First-principles data

hexafluorobutadiene adsorbed on Si(100)-(2×1), with one NH2 and one H on each dimer, and every NH2 on the same side of the row, coverage 0.85 per nm², intact
functional: r2SCAN+rVV10
remark: at best metastable, as a reacted form is lower in r2SCAN+rVV10
shortest non-bonded adsorbate F to surface H distance: 2.31 Å

hexafluoroacetylacetone (enol) adsorbed on AlN(0001), with NH2 on three in four of the top Al atoms and NH3 on the rest, coverage 1.00 per nm², intact
functional: r2SCAN+rVV10
remark: the slab has an unscreened polarization field; at best metastable, as a reacted form is lower in r2SCAN+rVV10
shortest non-bonded adsorbate F to surface H distance: 2.35 Å

CF4 adsorbed on an α-cristobalite SiO2(101) slab carrying 4.9 Si-CH3 per nm², coverage 0.61 per nm², intact
functional: r2SCAN+rVV10
shortest non-bonded adsorbate F to surface H distance: 2.57 Å
largest Δr(C–F) upon adsorption: 0.002 Å